Task: estimate the PBEsol ΔSCF on r2SCAN+rVV10 geometries result for a C atom (bonded to 2 O and C) of intact adsorbed EtCOOH on hydroxyl-covered anatase TiO₂(001) with a terminal OH density of 4.7 × 10¹⁴ cm⁻² (coverage 0.78 per nm²) (remark: the real surface's full reconstruction is left out; less sure, as electrons probably drifted into a level that the hole pulls down).
Answer: BE(C 1s) relative to E_vac of the surface prior to adsorption (single-line experimental calibration) 294.44 eV

Task: estimate the PBEsol ΔSCF on r2SCAN+rVV10 geometries result for a C atom (in CH3; bonded to 3 H, and to Si of the surface; one of 2 alike) of reacted AlMe2(OiPr) (split into Al (on N), 2 × CH3 (on Si) and C3H7O (on Si)) on bare β-Si₃N₄ (0001) surface (coverage 0.67 per nm²) (remark: its lab check passed, but had no case like this; the surface is metastable, as it has a lower form; other products may be lower).
Answer: BE(C 1s) relative to E_vac of the surface prior to adsorption (single-line experimental calibration) 289.56 eV

Q: What does r2SCAN ΔSCF on r2SCAN+rVV10 geometries give for a surface C atom (bonded to 3 H, and to Si of the adsorbate; 2.0 Å below the adsorbate-free surface's top heavy atom) beside reacted SiF2 (turned into CH3F2Si (with CH3 from the slab, on Si)) on α-cristobalite SiO2(101) with 2.4 OSiMe3 and 2.4 OH per nm² (coverage 0.61 per nm²) (remark: its lab check passed, but had no case like this; one of several forms of this termination; other products may be lower)?
A: The BE(C 1s) relative to E_vac of the surface prior to adsorption (single-line experimental calibration) is 288.99 eV.

Q: What does r2SCAN ΔSCF on r2SCAN+rVV10 geometries give for a C atom (in C11H10Co2O5; bonded to H, C and Co, and to Pt of the surface) of the adsorbed product of the step CCTBA → CO* + C11H10Co2O5* (CCTBA dissociates at its Co-C bond) on uncovered (111) face of platinum (coverage 0.94 per nm²) (remark: its lab check passed, but had no case like this; the program warned about the relaxation's electronic state; the product may have lower forms)?
A: The C 1s BE (vs. E_F, one-point calibration to experiment) is 283.49 eV.

Q: What does HSE06 ΔSCF on r2SCAN+rVV10 geometries give for a C atom (in CH3; bonded to 3 H, and to Ga of the surface) of reacted AlMe2(OiPr) (split into C4H10AlO (on Ga and N) and CH3 (on Ga)) on clean GaN(101̄0) (coverage 1.01 per nm²) (remark: its lab check passed, but had no case like this; other products may be lower)?
A: The BE(C 1s) relative to E_vac of the surface prior to adsorption (single-line experimental calibration) is 288.23 eV.

Task: estimate the PBEsol ΔSCF on r2SCAN+rVV10 geometries result for a C atom (in C5CrO5; bonded to O and Cr; one of 5 alike) of the adsorbed product of the step Cr(CO)6 → Cr(CO)5* + CO on α-Al₂O₃ (0001) (hydroxylated, bridging OH: 15.3 nm⁻²) (coverage 0.73 per nm²) (remark: its lab check passed, but had no case like this; the product may have lower forms; less sure, as electrons probably drifted into a level that the hole pulls down).
Answer: BE(C 1s) relative to E_vac of the surface prior to adsorption (single-line experimental calibration) 291.40 eV

Task: estimate the r2SCAN ΔSCF on r2SCAN+rVV10 geometries result for a C atom (bonded to 3 H and Si; one of 3 alike) of intact adsorbed SiMe3(OMe) on bare Ge(100) slab with p(2×2) dimer buckling (coverage 0.78 per nm²) (remark: its lab check passed, but had no case like this).
Answer: BE(C 1s) relative to E_vac of the surface prior to adsorption (single-line experimental calibration) 289.31 eV

Task: estimate the PBEsol ΔSCF on r2SCAN+rVV10 geometries result for a C atom (in C2H6N; bonded to 3 H and N; one of 2 alike) of reacted Ta(NMe2)5 (split into C8H24N4Ta (on Al and N) and C2H6N (on Al)) on clean AlN(101̄0) (coverage 0.59 per nm²) (remark: its lab check passed, but had no case like this; other products may be lower).
Answer: BE(C 1s) relative to E_vac of the surface prior to adsorption (single-line experimental calibration) 290.11 eV

Q: What does PBEsol ΔSCF on r2SCAN+rVV10 geometries give for a C atom (in a molecule with no bond to the surface; bonded to H, 2 C and Hf; one of 5 alike) of intact adsorbed HfCp(NMe2)3 on clean MgO(100) (coverage 0.71 per nm²) (remark: its lab check passed, but had no case like this)?
A: The BE(C 1s) relative to E_vac of the surface prior to adsorption (single-line experimental calibration) is 289.95 eV.

Task: estimate the RPBE ΔSCF on r2SCAN+rVV10 geometries result for a C atom (bonded to 3 C, and to O of the surface) of intact adsorbed (1,3-cyclohexadiene)(methylcyclopentadienyl)iridium on Ir(111)-(2×2)-O (θ = 1/4, fcc sites) (coverage 0.98 per nm²) (remark: its lab check passed, but had no case like this; partly dissociated, with a bond stretched by over 18%; a bond of the surface opens).
Answer: C 1s BE (vs. E_F, one-point calibration to experiment) 285.40 eV

Q: What does r2SCAN ΔSCF on r2SCAN+rVV10 geometries give for a C atom (bonded to 2 F and C, and to Ge of the surface) of intact adsorbed hexafluorobutadiene on clean p(2×2)-reconstructed Si₀.₅Ge₀.₅(100) surface with asymmetric dimers (coverage 0.82 per nm²) (remark: its lab check passed, but had no case like this; one random arrangement of the alloy)?
A: The BE(C 1s) relative to E_vac of the surface prior to adsorption (single-line experimental calibration) is 293.55 eV.

Task: estimate the r2SCAN ΔSCF on r2SCAN+rVV10 geometries result for a C atom (in C6H18N3Zr; bonded to 3 H and N; one of 6 alike) of the adsorbed product of the step O-H* + Zr(NMe2)4 → O-Zr(NMe2)3* + HNMe2 on OH-terminated m-ZrO₂(001) (7.5 bridging OH nm⁻²) (coverage 0.93 per nm²) (remark: its lab check passed, but had no case like this; the product may have lower forms).
Answer: BE(C 1s) relative to E_vac of the surface prior to adsorption (single-line experimental calibration) 290.43 eV

Q: What does r2SCAN ΔSCF on r2SCAN+rVV10 geometries give for a C atom (in C3H7O; bonded to H, O and 2 C) of reacted iPrOH (split into C3H7O (on Ta) and H (on Ta)) on bare θ-TaN(0001), ending in Ta (coverage 1.12 per nm²) (remark: its lab check passed, but had no case like this; the surface is metastable, as it has a lower form; other products may be lower)?
A: The C 1s BE (vs. E_F, one-point calibration to experiment) is 286.56 eV.

Q: What does r2SCAN ΔSCF on r2SCAN+rVV10 geometries give for a C atom (in CF2; bonded to 2 F, and to Cl and Si of the surface) of reacted CF2 (turned into CClF2 (with Cl from the slab, on Si)) on chlorine-passivated Si(111) surface with one Cl per outermost Si atom (coverage 0.87 per nm²) (remark: other products may be lower)?
A: The BE(C 1s) relative to E_vac of the surface prior to adsorption (single-line experimental calibration) is 294.90 eV.

Task: estimate the PBEsol ΔSCF on r2SCAN+rVV10 geometries result for a C atom (bonded to 3 H and Si; one of 3 alike) of intact adsorbed SiMe3(NMe2) on fluorinated monoclinic HfO2(001), with 7.6 bridging F per nm² (coverage 0.95 per nm²) (remark: its lab check passed, but had no case like this; one of several forms of this termination; the surface is metastable, as it has a lower form).
Answer: BE(C 1s) relative to E_vac of the surface prior to adsorption (single-line experimental calibration) 289.65 eV

Task: estimate the r2SCAN ΔSCF on r2SCAN+rVV10 geometries result for a C atom (in C12H10Co2O6; bonded to O and Co; one of 4 alike) of reacted dicobalt hexacarbonyl tert-butylacetylene (rearranged) on uncovered (111) face of aluminum (coverage 0.91 per nm²) (remark: its lab check passed, but had no case like this; other products may be lower).
Answer: C 1s BE (vs. E_F, one-point calibration to experiment) 286.53 eV

Task: estimate the RPBE ΔSCF on r2SCAN+rVV10 geometries result for a C atom (in C10H24N3W; bonded to 3 H and C; one of 6 alike) of reacted W(NtBu)2(NMe2)2 (split into C10H24N3W (on Mo) and C2H6N (on Mo)) on uncovered (110) face of molybdenum (coverage 0.65 per nm²) (remark: its lab check passed, but had no case like this; other products may be lower; the hole is probably overscreened in this small cell; a charge-transfer final state, so the main line may lie higher).
Answer: C 1s BE (vs. E_F, one-point calibration to experiment) 285.41 eV

Q: What does r2SCAN ΔSCF on r2SCAN+rVV10 geometries give for a C atom (in C2H5S; bonded to 3 H and C) of reacted EtSH (split into C2H5S (on Y) and H (on O)) on clean bixbyite Y₂O₃(111) surface (coverage 0.52 per nm²) (remark: its lab check passed, but had no case like this; other products may be lower)?
A: The BE(C 1s) relative to E_vac of the surface prior to adsorption (single-line experimental calibration) is 289.78 eV.

Q: What does r2SCAN ΔSCF on r2SCAN+rVV10 geometries give for a C atom (in C4H10O3P; bonded to 2 H, C and P) of reacted BuPO3H2 (split into C4H10O3P (on Ti) and H (on Ti)) on bare TiN(100) (coverage 0.56 per nm²) (remark: its lab check passed, but had no case like this; other products may be lower; the hole is probably overscreened in this small cell; a charge-transfer final state, so the main line may lie higher)?
A: The C 1s BE (vs. E_F, one-point calibration to experiment) is 285.98 eV.

Q: What does PBEsol ΔSCF on r2SCAN+rVV10 geometries give for a C atom (bonded to O and Mo; one of 5 alike) of intact adsorbed Mo(CO)6 on bare β-Ga₂O₃ (010) surface (coverage 0.73 per nm²) (remark: its lab check passed, but had no case like this; the surface is metastable, as it has a lower form; less sure, as electrons probably drifted into a level that the hole pulls down)?
A: The BE(C 1s) relative to E_vac of the surface prior to adsorption (single-line experimental calibration) is 293.30 eV.

Task: estimate the PBEsol ΔSCF on r2SCAN+rVV10 geometries result for a C atom (bonded to H and 2 C, and to Ru of the surface; one of 2 alike) of intact adsorbed HfCp2Me2 on uncovered (0001) face of ruthenium (coverage 0.99 per nm²) (remark: its lab check passed, but had no case like this; partly dissociated, with a bond stretched by over 18%).
Answer: C 1s BE (vs. E_F, one-point calibration to experiment) 284.18 eV

Task: estimate the PBEsol ΔSCF on r2SCAN+rVV10 geometries result for a C atom (in CO; bonded to O, and to 3 Rh of the surface) of reacted Cr(CO)6 (split into C4CrO4 (on Rh) and 2 × CO (on Rh)) on uncovered (111) face of rhodium (coverage 1.01 per nm²) (remark: its lab check passed, but had no case like this; other products may be lower).
Answer: C 1s BE (vs. E_F, one-point calibration to experiment) 285.39 eV

Task: estimate the r2SCAN ΔSCF on r2SCAN+rVV10 geometries result for a surface C atom (bonded to 3 Si, and to C of the adsorbate; level with the adsorbate-free surface's top heavy atom) beside reacted acetylacetone (enol) (split into C5H7O2 (on C and Si) and H (on C)) on bare 4H-SiC(112̄0) (coverage 0.93 per nm²) (remark: other products may be lower).
Answer: BE(C 1s) relative to E_vac of the surface prior to adsorption (single-line experimental calibration) 288.45 eV, binding energy offset of the carbon 1s photoemission peak from the substrate's own peak 0.64 eV, initial-state part of BE(C 1s) − BE(substrate C 1s) 0.39 eV and final-state (screening) contribution to the C 1s binding energy shift from the substrate line 0.25 eV

Q: What does PBEsol ΔSCF on r2SCAN+rVV10 geometries give for a C atom (in C4H12GaN2; bonded to 3 H and N; C-N 1.47 Å; one of 2 alike) of the adsorbed product of the step O-H* + Ga(NMe2)3 → O-Ga(NMe2)2* + HNMe2 on hydroxylated (0001) slab of wurtzite ZnO (bridging OH: 5.6 nm⁻²) (coverage 0.92 per nm²) (remark: its lab check passed, but had no case like this; the slab has an unscreened polarization field; the slab's own field lowers the top's lines by roughly 0.2 eV against the substrate's; the product may have lower forms)?
A: The BE(C 1s) relative to E_vac of the surface prior to adsorption (single-line experimental calibration) is 288.77 eV.

Task: estimate the PBEsol ΔSCF on r2SCAN+rVV10 geometries result for a C atom (bonded to 3 H and In; one of 3 alike) of intact adsorbed InMe3 on a-Si₂N₂O whose surface holds 1.7 NH₂, 3.4 OH and 3.4 NH per nm² (coverage 0.85 per nm²) (remark: its lab check passed, but had no case like this; one small patch, and a learned potential made the glass; the surface is metastable, as it has a lower form).
Answer: BE(C 1s) relative to E_vac of the surface prior to adsorption (single-line experimental calibration) 288.25 eV

Task: estimate the HSE06 ΔSCF on r2SCAN+rVV10 geometries result for a C atom (in C4H10AlO; bonded to H, O and 2 C) of the adsorbed product of the step O-H* + AlMe2(OiPr) → O-AlMe(OiPr)* + CH4 on (0001) face of hexagonal-phase La₂O₃ after hydroxylation, with OH at an areal density of 10.0 nm⁻² (coverage 0.83 per nm²) (remark: its lab check passed, but had no case like this; one of several forms of this termination; the surface is metastable, as it has a lower form; the product may have lower forms; a little less sure, as it converged slowly).
Answer: BE(C 1s) relative to E_vac of the surface prior to adsorption (single-line experimental calibration) 290.43 eV

Q: What does r2SCAN ΔSCF on r2SCAN+rVV10 geometries give for a C atom (bonded to O and Co, and to Cu of the surface; one of 4 alike) of intact adsorbed dicobalt hexacarbonyl tert-butylacetylene on uncovered (111) face of copper (coverage 0.67 per nm²) (remark: its lab check passed, but had no case like this; partly dissociated, with a bond stretched by over 18%)?
A: The C 1s BE (vs. E_F, one-point calibration to experiment) is 285.90 eV.

Task: estimate the HSE06 ΔSCF on r2SCAN+rVV10 geometries result for a C atom (in C2H5Ga; bonded to 3 H and C) of the adsorbed product of the step O-H* + O-GaEt2* → (O)2GaEt* + C2H6 (earlier: GaEt3 binds at O-H and loses Et as C2H6) on amorphous InGaZnO₄ with a surface OH density of 6.9 nm⁻² (coverage 0.86 per nm²) (remark: its lab check passed, but had no case like this; one small patch, and a learned potential made the glass; the surface is metastable, as it has a lower form; the product may have lower forms).
Answer: BE(C 1s) relative to E_vac of the surface prior to adsorption (single-line experimental calibration) 289.33 eV

Task: estimate the r2SCAN ΔSCF on r2SCAN+rVV10 geometries result for a C atom (bonded to H, 2 C and Ru; C-C 1.50 to 1.54 Å, C-Ru 2.15 Å; one of 2 alike) of intact adsorbed (benzene)(1,3-cyclohexadiene)ruthenium on uncovered (0001) face of cobalt (coverage 1.19 per nm²) (remark: its lab check passed, but had no case like this; partly dissociated, with a bond stretched by over 18%).
Answer: C 1s BE (vs. E_F, one-point calibration to experiment) 283.74 eV